First-principles data

- Sr2CaAu (space group P4mm): MS-B86bl density of states within about 0.2 eV of the Fermi level 0.886 states/eV per atom
- cubic ordered Cd$_{0.5}$Zn$_{0.5}$Al$_2$O$_4$ (space group F-43m, cubic): DFT-r2SCAN (remark: doubtful) hole mass (harmonic mean over directions) 0.949 m_e
- orthorhombic ordered Ba$_{0.5}$Ca$_{0.5}$IrGe$_3$ (space group Amm2, orthorhombic): DFT-r2SCAN lowest optical phonon at the zone centre (negative if imaginary) 77.10 cm⁻¹
- monoclinic CsK$_2$TlCl$_4$ (space group P2/m, monoclinic): DFT-HSE06 calculated smallest direct gap 5.174 eV, hole mass (harmonic mean over directions) 1.891 m_e, shear modulus (Hill average) 7.95 GPa, Young's modulus (Hill average) 20.48 GPa, Poisson's ratio (Hill average) 0.288, longitudinal speed of sound in a polycrystal 2.858 km/s
- Pt3Cd (space group P-6m2): DFT-r2SCAN resistivity from phonons at 300 K (in the basal plane) 14.72 μΩ cm, resistivity from phonons at 300 K (along c) 24.73 μΩ cm, electron-phonon coupling constant λ 0.589, electrons' mean free path at 300 K 5.353 nm
- cubic TaZr$_3$C$_4$ (space group Pm-3m, cubic): MACE-MPA-0 (machine-learned potential) formation energy -0.83 eV/atom
- monoclinic ordered Ta$_{0.5}$Nb$_{0.5}$Au$_5$ (space group C2/m, monoclinic): WC density of states within about 0.4 eV of the Fermi level 0.701 states/eV per atom
- tetragonal Li$_5$PSe (space group P4/mmm, tetragonal): MACE-MPA-0 (machine-learned potential) lowest optical phonon at the zone centre (negative if imaginary) 92.82 cm⁻¹
- BaPbBO3Br (space group P3): DFT-PBEsol mean electronic relative permittivity 3.473, long-wavelength refractive index (mean over directions) 1.864, birefringence (extraordinary less ordinary index) -0.023
- tetragonal ordered GaMo$_{0.5}$W$_{0.5}$O$_4$F (space group P-4m2, tetragonal), +0.8% uniaxial strain parallel to [100]: DFT-PBEsol (remark: without LO-TO splitting) highest zone-center phonon 1000 cm-1
- monoclinic LuSc$_3$C$_2$F$_4$ (space group Cm, monoclinic): SevenNet-l3i5+D3(BJ) (machine-learned potential) formation energy -2.48 eV/atom
- orthorhombic ZnTiO$_3$ (space group Cmc2$_1$, orthorhombic): DFT-PBEsol lowest optical phonon at the zone centre (negative if imaginary) 47.39 cm⁻¹, mean electronic relative permittivity 6.087, mean lattice thermal conductivity at 300 K 2.982 W/(m K), mean lattice thermal conductivity at 300 K with a single isotope of each element 2.993 W/(m K), long-wavelength refractive index (mean over directions) 2.467
- rhombohedral CdAl$_4$As$_4$Te (space group R3m, rhombohedral): DFT (LDA) hole mass (harmonic mean over directions) 0.306 m_e
- SrCaCd2Sn2 (space group P3m1): PET-OMAD-S (machine-learned potential) elastic constant C44 35.51 GPa, Poisson's ratio (Hill average) 0.221, longitudinal speed of sound in a polycrystal 3.726 km/s, transverse speed of sound in a polycrystal 2.230 km/s, elastic Debye temperature 245.8 K
- LiLuZn (space group P-62m): SevenNet-l3i5 (machine-learned potential) (remark: without LO-TO splitting) highest zone-center phonon 427 cm-1
- tetragonal BeZnCd$_2$Se$_4$ (space group P-42m, tetragonal): PET-OMAD-S+D3(BJ) (machine-learned potential) elastic Debye temperature 238.9 K